Computed values

According to r2SCAN+rVV10, FrCuS3 (space group C2/c) has a heat of formation of -0.58 eV atom⁻¹.
At the r2SCAN+rVV10 level, Tl2AgMgBr5 (space group Cmc2_1) shows a heat of formation of -1.07 eV atom⁻¹.
According to r2SCAN, Na2Ca(CO3)2 (space group R-3) has a heat of formation of -2.13 eV atom⁻¹.
At the r2SCAN level, CsTc2F11 (space group Ibam) shows a heat of formation of -2.47 eV atom⁻¹.
At the r2SCAN level, BaPt2InSn (space group P4/nmm) shows a heat of formation of -0.82 eV atom⁻¹.
At the r2SCAN level, HfIrAu (space group I4mm) shows a heat of formation of -0.67 eV atom⁻¹.
According to r2SCAN, BaSrH2Cl2 (space group P4mm) has a heat of formation of -1.83 eV atom⁻¹.
At the r2SCAN+rVV10 level, KMg2Cd2As3 (space group R-3m) shows a heat of formation of -0.58 eV atom⁻¹.
According to r2SCAN, Y4Se7S (space group P1) has a heat of formation of -1.83 eV atom⁻¹.
According to r2SCAN, Mg2Pd5Au (space group I4/mmm) has a heat of formation of -0.49 eV atom⁻¹.
At the r2SCAN level, Zr2TiAl (space group Fm-3m) shows a heat of formation of -0.24 eV atom⁻¹.
At the r2SCAN level, Li4RaP2 (space group R-3m) shows a heat of formation of -0.89 eV atom⁻¹.